compound & symmetry & case & expt. & functional & remark & result \\
\hline
In₂Y₂BN₅ & R3̄m & - & - & DFT (PBEsol) & doubtful & average high-frequency dielectric constant 10.99; directionally averaged long-wavelength refractive index 3.315 \\
Rb2Ra2O3 & C2/m & - & - & DFT (PBEsol) & doubtful & average high-frequency dielectric constant 4.211; directionally averaged long-wavelength refractive index 2.052 \\
ZrTiGe2O8 & I-4 & - & - & DFT (PBEsol) & - & average high-frequency dielectric constant 5.798; directionally averaged long-wavelength refractive index 2.408 \\
Na₃Ba₂CaP₂Bi & Amm2 & - & - & r2SCAN meta-GGA & doubtful & average high-frequency dielectric constant 8.154; directionally averaged long-wavelength refractive index 2.856 \\
In₂Ag₂Se₃Te & C2 & - & - & AK13 & doubtful & average high-frequency dielectric constant 6.958; directionally averaged long-wavelength refractive index 2.638 \\
titania(B) & - & uniaxial strain ε = +1.5% along [001] & unstrained TiO2 (phase not stated): refractive index = 2.71 (polymorph); unstrained TiO2 (rutile, P42/mnm): electronic permittivity = 7.33 (low temperature) & r2SCAN+D3(BJ)-ATM & - & average high-frequency dielectric constant 5.514; directionally averaged long-wavelength refractive index 2.348 \\
Ca₂PoTe & P4/mmm & - & - & DFT (PBEsol) & doubtful & average high-frequency dielectric constant 7.386; directionally averaged long-wavelength refractive index 2.718 \\
MgBaAsH & P3m1 & - & - & r2SCAN meta-GGA & - & average high-frequency dielectric constant 7.184; directionally averaged long-wavelength refractive index 2.680 \\
zircon-type yttrium orthovanadate & - & - & refractive index = 1.98 (zircon type, at 589 nm, synthetic), size of the birefringence = 0.2225 (single crystal, at 633 nm, 298 K) & r2SCAN meta-GGA & - & average high-frequency dielectric constant 3.963; directionally averaged long-wavelength refractive index 1.991; optical birefringence (extraordinary minus ordinary) 0.189 \\
NbAl₂LiO₆ & R3 & - & - & r2SCAN+D3(BJ)-ATM & - & average high-frequency dielectric constant 3.894; directionally averaged long-wavelength refractive index 1.973; optical birefringence (extraordinary minus ordinary) -0.091 \\
In2AlGaS4 & C2 & - & - & DFT (PBEsol) & - & average high-frequency dielectric constant 7.629; directionally averaged long-wavelength refractive index 2.762 \\
Bi₂HgF₈ & C2/m & - & - & r2SCAN meta-GGA & - & average high-frequency dielectric constant 3.108; directionally averaged long-wavelength refractive index 1.763 \\
SnAlAgTe₃S & P1 & - & - & DFT (PBEsol) & doubtful & average high-frequency dielectric constant 11.39; directionally averaged long-wavelength refractive index 3.375 \\
BeRb₂Cs₂P₂ & R3̄m & - & - & DFT (PBEsol) & doubtful & average high-frequency dielectric constant 4.876; directionally averaged long-wavelength refractive index 2.208 \\
Zn₃Mg₃SSe₂Te₃ & Pm & - & - & r2SCAN meta-GGA & - & average high-frequency dielectric constant 5.742; directionally averaged long-wavelength refractive index 2.396 \\
Be2Al2Si2P5N & P1 & -1.2% uniaxial strain along [100] & - & DFT (PBEsol) & doubtful & average high-frequency dielectric constant 10.04; directionally averaged long-wavelength refractive index 3.169 \\